MACE-MPA-0 (machine-learned potential) run on SnZn4O5 (tin zinc oxide) (Imm2) finished: volume = 13.6 A^3/atom
PBEsol0 run on SiGe3 (P3m1), (0001) plane strained biaxially by -0.75% finished: theoretical electronic band gap = 1.51 eV